At the harmonic transition-state theory on r2SCAN+rVV10//rev-vdW-DF2 level, the surface reaction Al(N(CH₃)₂)3(ads) + RuCl₂(CO)₃(ads) → Al(N(CH₃)₂)3Cl(ads) + RuCl(CO)₃(ads) on Al-terminated RuAl(100) (remark: the same calculation in rev-vdW-DF2 missed its lab check on barriers; close to its periodic image, so may depend on the cell's size; further bonds break past the saddle) shows a lg(kf/s⁻¹) at 200 °C, site-normalised, unit coverages of -0.9, a lg(kf/s⁻¹) at 300 °C, site-normalised, unit coverages of 1.3, a lg(kf/s⁻¹) at 400 °C, site-normalised, unit coverages of 2.8 and a log10 kb (s⁻¹ per site, unit coverages) at 300 °C of -4.8.
According to harmonic transition-state theory on optB88-vdW//rev-vdW-DF2, the reaction PhEt* + O* → cyclo[C(CHCH3)CHCHCHCHCH]* + OH* on Mo(111) (PhEt: ethylbenzene) (remark: the same calculation in rev-vdW-DF2 missed its lab check on barriers) has a lg(kf/s⁻¹) at 200 °C, site-normalised, unit coverages of 6.3, a lg(kf/s⁻¹) at 300 °C, site-normalised, unit coverages of 7.5, a lg(kf/s⁻¹) at 400 °C, site-normalised, unit coverages of 8.3 and a log10 kb (s⁻¹ per site, unit coverages) at 300 °C of 8.4.
According to harmonic transition-state theory on RPBE//rev-vdW-DF2, the reaction Mo(NH)(CO)3* → Mo(NH)(CO)2* + CO* on Mo/N-terminated β-Mo2N(001) (remark: only an estimate, as no saddle converged) has a log10 of the rate constant of the forward reaction in s⁻¹ at 200 °C of 9.5, a log10 of the rate constant of the forward reaction in s⁻¹ at 300 °C of 10.1, a log10 of the rate constant of the forward reaction in s⁻¹ at 400 °C of 10.5 and a log10 kb (s⁻¹ per site, unit coverages) at 300 °C of 9.4.
According to harmonic transition-state theory on optB88-vdW//rev-vdW-DF2, C₂H₅* → C₂H₄* + H* on the Si-terminated tetragonal MoSi₂(112) surface (remark: the same calculation in rev-vdW-DF2 missed its lab check on barriers) has a log10 of the rate constant of the forward reaction in s⁻¹ at 200 °C of -5.2, a log10 of the rate constant of the forward reaction in s⁻¹ at 300 °C of -2.0, a log10 of the rate constant of the forward reaction in s⁻¹ at 400 °C of 0.3 and a log10 kb (s⁻¹ per site, unit coverages) at 300 °C of 0.8.
At the harmonic transition-state theory on rev-vdW-DF2 level, CCHCH₂CH(O)CHC* + O* → CCHCH(O)CH₂CC* + OH* on W(110) (remark: this method missed its lab check on barriers) shows a lg(kf/s⁻¹) at 200 °C, site-normalised, unit coverages of -2.8, a lg(kf/s⁻¹) at 300 °C, site-normalised, unit coverages of -0.1, a lg(kf/s⁻¹) at 400 °C, site-normalised, unit coverages of 1.8 and a log10 kb (s⁻¹ per site, unit coverages) at 300 °C of 2.7.
At the harmonic transition-state theory on rev-vdW-DF2 level, the dissociation of adsorbed CH₃NH into adsorbed CH₂NH and H on Si/Ti-terminated C54 TiSi₂(131) (a < b < c setting) (remark: this method missed its lab check on barriers; the barrier may be too low, as DFT didn't follow the whole path) shows a log10 of the rate constant of the forward reaction in s⁻¹ at 200 °C of 3.3, a log10 of the rate constant of the forward reaction in s⁻¹ at 300 °C of 4.9, a log10 of the rate constant of the forward reaction in s⁻¹ at 400 °C of 6.0 and a log10 kb (s⁻¹ per site, unit coverages) at 300 °C of 6.0.
At the harmonic transition-state theory on rev-vdW-DF2 level, the reaction Ru(CH2CHCHCH2)* + O* → Ru* + CH2CHCHCH2O* on Ru(0001) (remark: this method missed its lab check on barriers) shows a lg(kf/s⁻¹) at 200 °C, site-normalised, unit coverages of -9.1, a lg(kf/s⁻¹) at 300 °C, site-normalised, unit coverages of -5.2, a lg(kf/s⁻¹) at 400 °C, site-normalised, unit coverages of -2.4 and a log10 kb (s⁻¹ per site, unit coverages) at 300 °C of 2.8.
At the harmonic transition-state theory on rev-vdW-DF2 level, the reaction Hacac* → acac* + H* on Rh(211) (Hacac: acetylacetone (enol), acac: acetylacetonate) (remark: this method missed its lab check on barriers) shows a log10 of the rate constant of the forward reaction in s⁻¹ at 200 °C of 7.2, a log10 of the rate constant of the forward reaction in s⁻¹ at 300 °C of 8.2, a log10 of the rate constant of the forward reaction in s⁻¹ at 400 °C of 9.0, a log10 kb (s⁻¹ per site, unit coverages) at 300 °C of 4.5 and a reactive sticking coefficient at 300 °C (log10) of 0.0.
At the harmonic transition-state theory on r2SCAN+rVV10//rev-vdW-DF2 level, breakdown of Ti(NH)Cl already adsorbed on N/Ti-terminated TiN(100) into TiCl* and NH* (remark: the same calculation in rev-vdW-DF2 missed its lab check on barriers; the saddle has no imaginary mode on a rigid slab) shows a log10 of the rate constant of the forward reaction in s⁻¹ at 200 °C of -15.4, a log10 of the rate constant of the forward reaction in s⁻¹ at 300 °C of -10.5, a log10 of the rate constant of the forward reaction in s⁻¹ at 400 °C of -7.1 and a log10 kb (s⁻¹ per site, unit coverages) at 300 °C of 9.7.
At the harmonic transition-state theory on RPBE//rev-vdW-DF2 level, the reaction SiOCH3* → CH3O* + Si* on Si-terminated HfSi(210) (axes b < c < a) shows a log10 of the rate constant of the forward reaction in s⁻¹ at 200 °C of 10.0, a log10 of the rate constant of the forward reaction in s⁻¹ at 300 °C of 10.6, a log10 of the rate constant of the forward reaction in s⁻¹ at 400 °C of 11.0 and a log10 kb (s⁻¹ per site, unit coverages) at 300 °C of 5.2.
According to harmonic transition-state theory on rev-vdW-DF2, the reaction HBr* → Br* + H* on N-terminated ε-TaN(10-11) (remark: this method missed its lab check on barriers; the saddle is mainly another motion than the bond's breaking) has a log10 of the rate constant of the forward reaction in s⁻¹ at 200 °C of 11.6, a log10 of the rate constant of the forward reaction in s⁻¹ at 300 °C of 11.9, a log10 of the rate constant of the forward reaction in s⁻¹ at 400 °C of 12.0, a log10 kb (s⁻¹ per site, unit coverages) at 300 °C of -11.2 and a reactive sticking coefficient at 300 °C (log10) of 0.0.
At the harmonic transition-state theory on RPBE//rev-vdW-DF2 level, bond scission in CCC* to give C2* and a carbon adatom on the Ru/Si-terminated (110) facet of RuSi in its CsCl-type phase (remark: the barrier may be too low, as DFT didn't follow the whole path) shows a log10 of the rate constant of the forward reaction in s⁻¹ at 200 °C of -5.1, a log10 of the rate constant of the forward reaction in s⁻¹ at 300 °C of -1.9, a log10 of the rate constant of the forward reaction in s⁻¹ at 400 °C of 0.4 and a log10 kb (s⁻¹ per site, unit coverages) at 300 °C of 1.0.
According to harmonic transition-state theory on optB88-vdW//rev-vdW-DF2, CH₃C(O)CHCCHC* + O* → CH₂C(O)CHCCHC* + OH* on Ir(111) (remark: the same calculation in rev-vdW-DF2 missed its lab check on barriers; the barrier may be too low, as DFT didn't follow the whole path) has a lg(kf/s⁻¹) at 200 °C, site-normalised, unit coverages of 1.9, a lg(kf/s⁻¹) at 300 °C, site-normalised, unit coverages of 3.7, a lg(kf/s⁻¹) at 400 °C, site-normalised, unit coverages of 4.9 and a log10 kb (s⁻¹ per site, unit coverages) at 300 °C of 5.9.
According to harmonic transition-state theory on optB88-vdW//rev-vdW-DF2, the reaction Ta(CH3)3Cl2* + Al* → Ta(CH3)3Cl* + AlCl* on Al-terminated Al3Ta(110) (remark: the same calculation in rev-vdW-DF2 missed its lab check on barriers; an adsorbed state has a lower form, perhaps behind a barrier; the path may rise further; only an estimate, as no saddle converged) has a lg(kf/s⁻¹) at 200 °C, site-normalised, unit coverages of 9.9, a lg(kf/s⁻¹) at 300 °C, site-normalised, unit coverages of 10.1 and a lg(kf/s⁻¹) at 400 °C, site-normalised, unit coverages of 10.2.
According to harmonic transition-state theory on rev-vdW-DF2, the reaction Al(CH3CH(CH2)CH3)3* → Al(CH3CH(CH2)CH3)2* + CH3CH(CH2)CH3* on Al/Ir-terminated IrAl(110) (remark: this method missed its lab check on barriers; no saddle, as the path falls straight to the products) has a log10 of the rate constant of the forward reaction in s⁻¹ at 200 °C of 12.7, a log10 of the rate constant of the forward reaction in s⁻¹ at 300 °C of 12.7, a log10 of the rate constant of the forward reaction in s⁻¹ at 400 °C of 12.7, a log10 kb (s⁻¹ per site, unit coverages) at 300 °C of 3.4 and a reactive sticking coefficient at 300 °C (log10) of 0.0.
According to harmonic transition-state theory on rev-vdW-DF2, the dissociation of adsorbed CHNH₂ into adsorbed CHNH and H on the Si/Ti-terminated Ti₅Si₃(0001) surface (remark: this method missed its lab check on barriers; the program warned about an electronic state) has a log10 of the rate constant of the forward reaction in s⁻¹ at 200 °C of 2.2, a log10 of the rate constant of the forward reaction in s⁻¹ at 300 °C of 4.1, a log10 of the rate constant of the forward reaction in s⁻¹ at 400 °C of 5.4 and a log10 kb (s⁻¹ per site, unit coverages) at 300 °C of -12.0.
According to harmonic transition-state theory on rev-vdW-DF2, the reaction Al(acac)Cl* → Al(acac)* + Cl* on Al/Co-terminated CoAl(110) (acac: acetylacetonate) (remark: this method missed its lab check on barriers; the program warned about an electronic state) has a log10 of the rate constant of the forward reaction in s⁻¹ at 200 °C of 9.5, a log10 of the rate constant of the forward reaction in s⁻¹ at 300 °C of 10.5 and a log10 of the rate constant of the forward reaction in s⁻¹ at 400 °C of 11.2.
According to harmonic transition-state theory on r2SCAN+rVV10//rev-vdW-DF2, the reaction Ni(acac)* + O* → Ni* + CH3C(O)2CHC(CH3)O* on Ni(111) (acac: acetylacetonate) (remark: the same calculation in rev-vdW-DF2 missed its lab check on barriers; only an estimate, as no saddle converged) has a lg(kf/s⁻¹) at 200 °C, site-normalised, unit coverages of -6.2, a lg(kf/s⁻¹) at 300 °C, site-normalised, unit coverages of -3.1, a lg(kf/s⁻¹) at 400 °C, site-normalised, unit coverages of -0.9 and a log10 kb (s⁻¹ per site, unit coverages) at 300 °C of 8.0.
According to harmonic transition-state theory on r2SCAN+rVV10//rev-vdW-DF2, the elementary step Ti(CH₃)I₃* → TiI₃* + CH₃* on Al-terminated γ-phase TiAl(110) (remark: the same calculation in rev-vdW-DF2 missed its lab check on barriers; the energy of spin polarization is rev-vdW-DF2's; the slab's lower magnetic state isn't used) has a log10 of the rate constant of the forward reaction in s⁻¹ at 200 °C of 7.9, a log10 of the rate constant of the forward reaction in s⁻¹ at 300 °C of 8.9, a log10 of the rate constant of the forward reaction in s⁻¹ at 400 °C of 9.6 and a log10 kb (s⁻¹ per site, unit coverages) at 300 °C of 9.5.
At the harmonic transition-state theory on r2SCAN+rVV10//rev-vdW-DF2 level, the splitting of surface-bound C₂H₆ into 2 surface-bound CH₃ fragments on aluminum-terminated Al₃Ti(110) (remark: the same calculation in rev-vdW-DF2 missed its lab check on barriers) shows a log10 of the rate constant of the forward reaction in s⁻¹ at 200 °C of -17.0, a log10 of the rate constant of the forward reaction in s⁻¹ at 300 °C of -12.0, a log10 of the rate constant of the forward reaction in s⁻¹ at 400 °C of -8.4, a log10 kb (s⁻¹ per site, unit coverages) at 300 °C of -8.3 and a reactive sticking coefficient at 300 °C (log10) of -24.1.
At the harmonic transition-state theory on optB88-vdW//rev-vdW-DF2 level, the elementary step *H₂ + *Cl → *HCl + *H on the Ni-terminated (100) surface of δ-phase Ni₂Si (b < a < c setting) (remark: the same calculation in rev-vdW-DF2 missed its lab check on barriers; only an estimate, as no saddle converged) shows a lg(kf/s⁻¹) at 200 °C, site-normalised, unit coverages of 1.8, a lg(kf/s⁻¹) at 300 °C, site-normalised, unit coverages of 3.8, a lg(kf/s⁻¹) at 400 °C, site-normalised, unit coverages of 5.1 and a log10 kb (s⁻¹ per site, unit coverages) at 300 °C of 12.4.